Computed values

Formula  System  Functional  Remark  Result
unsupported (100) nanosheet comprising 6 cationic layers of antipolar Pbca-ZrO2  indexed in a 10.1 × 5.3 × 5.1 Å basis, double-sided H2O adsorption, 4 per side per 27 Å² cell  PBEsol on r2SCAN+rVV10 geometries  the same calculation in r2SCAN+rVV10 missed its lab check; the bare film is only metastable  energy change from the bare film (per H2O taken up, negative if favorable) -1.157 eV
Pca2_1 Hf0.5Zr0.5O2 (011) slab in vacuum (8 cation layers)  1×2 slab, polar along c, layer-by-layer Hf/Zr ordering, each 75 Å² cell carrying 1 added F⁻ on its positive face and 1 F in place of O on its negative face  r2SCAN on r2SCAN+rVV10 geometries  not checked against measurements; includes the effect of the field from its faces' net charge; the bare film is only metastable  energy change from the bare film (per pair of charges put on the faces, taking up HF and giving off H2O, negative if favorable) -4.571 eV
a free-standing (101) film of 5 cation layers cut from tetragonal (P42/nmc) HfO2  indexed on a 3.6 × 3.6 × 5.2 Å cell, with 1 × (O replaced by 2 F) on each face per 45 Å² cell  r2SCAN+rVV10  not checked against measurements; the bare film is only metastable; it may have no barrier to the lower form; only metastable  energy change from the bare film (per O replaced by 2 F, taking up HF and giving off H2O, negative if favorable) -2.657 eV; change in ionisation energy from the bare film (from the bulk band edge, mean of both faces) 0.76 eV